First-principles data

When a (0001) film of Pt2AuSn4 (about 9 Å thick (on the ordered crystal's own axes), with Ge for the outermost Sn) is calculated with WC, the E_vac − E_F is 4.54 eV.

When the (0001) surface of Mg4Pt3 (R-3m) (21.2 Å film) is calculated with hybrid DFT (HSE06), the E_vac − E_F is 3.33 eV.

We ran DFT-PBEsol on a (100)-oriented film of Mn₂Pt₅Zn (approximately 8 Å thick, {110} in cubic notation, with vanadium replacing the outermost manganese) and found that its E_vac − E_F is 4.62 eV.

We ran DFT-PBEsol on a (010) film of Pd6AuZn2 (about 11 Å thick ({001} on the underlying tetragonal axes), with Cu for the outermost Pd) and found that its E_vac − E_F is 4.48 eV.

We ran hybrid DFT (HSE06) on a (112̄0)-oriented surface of BaNi₂Si (P6₃/mmc, hexagonal) (slab thickness = 10.0 Å) and found that its E_vac − E_F is 2.69 eV.

When a (0 0 1)-oriented surface of WCr₂ (I4/mmm, tetragonal) (slab thickness = 4.4 Å) is calculated with DFT-PBEsol, the E_vac − E_F is 4.00 eV.

When a (101̄0)-oriented film of Nb₂RuAl₃ (thickness t ≈ 13 Å (ordered-cell indices)) is calculated with DFT (r2SCAN), the E_vac − E_F is 4.06 eV.

We ran r²SCAN+D3(BJ) on an atomically thin sheet of NbS₂ (P6̄m2, hexagonal) (3-layer stack) and found that its E_vac − E_F is 6.27 eV.

We ran DFT (r2SCAN) on the (100) surface of LaNiCuAl2 (P4/nmm) (10.6 Å film) and found that its E_vac − E_F is 3.74 eV.

When a (101̄0)-oriented surface of BaAg₂Al (R3̄m, rhombohedral) (slab thickness = 7.9 Å) is calculated with DFT (r2SCAN), the E_vac − E_F is 3.45 eV.

We ran DFT (r2SCAN) on a (1 1 0)-oriented surface of Fe₅Sb₄ (I4/m, tetragonal) (slab thickness = 6.5 Å) (remark: doubtful) and found that its E_vac − E_F is 4.53 eV.

We ran hybrid DFT (HSE06) on a (100)-oriented film of LaNi₂SnP (slab thickness of about 11 Å, indexed in the ordered cell, La atoms nearest the surface replaced with Y) and found that its E_vac − E_F is 4.14 eV.

We ran DFT (r2SCAN) on the (100) surface of Y4SiGeS2 (I-4m2) (14.1 Å film) and found that its E_vac − E_F is 3.75 eV.

When cadmium incorporated on the gallium sublattice (next to 1 Ga, 1 S and 2 Te) in a sheet of Ga₂TeS (1 out of 16) is calculated with DFT-PBEsol (remark: doubtful), the E_vac − E_F is 5.37 eV.

We ran r²SCAN+rVV10 on the (11-20) surface of BaCaNi4Ge2 (P-6m2) (8.1 Å film) and found that its E_vac − E_F is 3.32 eV.

We ran DFT (r2SCAN) on a (0 0 1)-oriented surface of NiVO₄ (C2/m, monoclinic) (slab thickness = 12.0 Å) and found that its E_vac − E_F is 6.85 eV.

We ran hybrid DFT (HSE06) on a (001)-oriented film of Ba₄PtP (slab thickness of about 10 Å, indexed in the ordered cell, Pt atoms nearest the surface replaced with Pd) and found that its E_vac − E_F is 2.32 eV.

We ran hybrid DFT (HSE06) on a (0 1 0)-oriented surface of Co₂Ge₃ (C2/c, monoclinic) (slab thickness = 9.9 Å) and found that its E_vac − E_F is 4.62 eV.

When a (1 0 0)-oriented surface of Ga₄P₃Sb (I4̄2m, tetragonal) (slab thickness = 8.4 Å) is calculated with DFT (r2SCAN) (remark: doubtful: the cells may differ in a second way, such as a distortion that only some of them made, so their differences needn't come from the stated change), the E_vac − E_F is 4.81 eV.

When a (1 1 0)-oriented surface of ZrCuGa (F4̄3m, cubic) (slab thickness = 12.5 Å) is calculated with DFT (LDA), the E_vac − E_F is 4.14 eV.

We ran WC on a (100) film of Y8Ag2Ga (about 8 Å thick (on the ordered crystal's own axes), with Cd for the outermost Ag) and found that its E_vac − E_F is 2.86 eV.

We ran r²SCAN+SOC on a (101̄0)-oriented surface of Zr₂V₃Ir (P6₃/mmc, hexagonal) (slab thickness = 13.3 Å) and found that its E_vac − E_F is 3.61 eV.

When an atomically thin sheet of ZrSnSe₄ (Pmn2₁, orthorhombic) (2-layer stack) is calculated with optB88-vdW, the E_vac − E_F is 6.13 eV.

When a (0 0 1)-oriented surface of Pt₃Ge₂Si₂ (C2/m, monoclinic) (slab thickness = 14.9 Å) is calculated with HLE17, the E_vac − E_F is 5.40 eV.